CaMgPt2Al2 (P-3m1), (10-10) surface, 11.4 Å film / LDA (remark: doubtful) / density of states within about 0.2 eV of the Fermi energy: 0.497 states/eV per atom
Ti2NbAl9 (Immm), (001) surface, 17.2 Å film / PBEsol / density of states within about 0.2 eV of the Fermi energy: 0.489 states/eV per atom
ScZr2P (Cmcm), (010) surface, 10.4 Å film / PBEsol / density of states within about 0.2 eV of the Fermi energy: 1.230 states/eV per atom
tetragonal HfIr8 (I4/mmm) / r2SCAN / density of states within about 0.2 eV of the Fermi energy: 1.091 states/eV per atom